DFT results

[MACE-MPA-0 (machine-learned potential)] PdCo4 (No. 71): volume = 12.0 Å^3/atom
[PBEsol] WTi (No. 11): volume = 15.7 Å^3/atom
[PBEsol] Co4SiGe3 (No. 8): volume = 12.5 Å^3/atom
[PET-MAD-S 1.6 (machine-learned potential)] GeSi3 (No. 115): volume = 20.8 Å^3/atom